crystal	symmetry	case	functional	remark	energy relative to the ferromagnetically initialized configuration [meV per V atom]
BaVSe3	P63/mmc	spins alternating (0001) planes	LDA	doubtful: it includes the strain energy of another functional's geometry	9.97
SbVS4	P63/mmc	alternating spin-up and spin-down (0001) planes	LDA	doubtful: it includes the strain energy of another functional's geometry	1.80
rutile VO2	P42/mnm	NM calculation	LDA	doubtful: it includes the strain energy of another functional's geometry	21.06
TaVO4	Cmmm	NM calculation	PBE	-	497.4
VNbO4	Cmmm	spins alternating (110) planes	PBE+U	doubtful: it includes the strain energy of another functional's geometry	-19.58
W2V2Se3Te5	P3m1	alternating spin-up and spin-down (0001) planes	PBE	doubtful: it includes the strain energy of another functional's geometry	0.23
cubic PbVO3	-	NM calculation	PBE	doubtful	17.53
WVO4	P21/c	NM calculation	r2SCAN	doubtful: it includes the strain energy of another functional's geometry	567.3